Computed values

Ti₂Au₂AlTl (P4̄m2); MS1; reciprocal of the direction-averaged inverse hole effective mass: 0.967 m_0
CaMoO₄ (I4₁/a), at a pressure of 16 GPa; TASK (remark: doubtful); reciprocal of the direction-averaged inverse hole effective mass: 2.118 m_0
Ge2Sn3ZnO6 (P4mm); rVV10; reciprocal of the direction-averaged inverse hole effective mass: 1.342 m_0
Sc₂Si₄O₁₁ (P1̄), -1.6% [100] uniaxial strain; rev-vdW-DF2 (remark: doubtful); reciprocal of the direction-averaged inverse hole effective mass: 5.896 m_0
K₆Fe₂O₅ (Cm), +1.6% [001] uniaxial strain; PBEsol (remark: doubtful); reciprocal of the direction-averaged inverse hole effective mass: 6.629 m_0
ScAs₃Se₄Te₂ (Cm); r2SCAN+D3(BJ); reciprocal of the direction-averaged inverse hole effective mass: 0.347 m_0
Ba₂In₃GaO₈ (P3); LDA+U (remark: doubtful); reciprocal of the direction-averaged inverse hole effective mass: 0.953 m_0
ZrTiGe₂O₈ (I4̄), +2.4% biaxial strain parallel to (001); optB86b-vdW; reciprocal of the direction-averaged inverse hole effective mass: 0.994 m_0
P₂OS₂ (C2/m); rev-vdW-DF2; reciprocal of the direction-averaged inverse hole effective mass: 0.904 m_0
SnSe (I4/m); r²SCAN; reciprocal of the direction-averaged inverse hole effective mass: 2.167 m_0; vs measured: SnSe (orthorhombic, Pnma): hole mass = 0.15 m_e (density-of-states)
MgCd₂ZnTe₄ (Pmm2); r²SCAN; reciprocal of the direction-averaged inverse hole effective mass: 0.283 m_0
NaBi₂S₃F (P2₁/m); EV93; reciprocal of the direction-averaged inverse hole effective mass: 1.501 m_0
NaBiZr₂O₆ (C2/m); PBEsol (remark: doubtful); reciprocal of the direction-averaged inverse hole effective mass: 1.963 m_0
K₃Na₆SbAs₂O₁₂ (I222); PBEsol (remark: doubtful); reciprocal of the direction-averaged inverse hole effective mass: 7.274 m_0
Cd₂BeS₂Se (Imm2); LDA; reciprocal of the direction-averaged inverse hole effective mass: 0.303 m_0
GaAl2As3 (P3m1), +1.2% biaxial strain in the (0001) plane; PBEsol; reciprocal of the direction-averaged inverse hole effective mass: 0.174 m_0; total energy per atom referenced to zero strain: 3.124 meV/atom; avg. in-plane stress (+ = tension): 1.827 GPa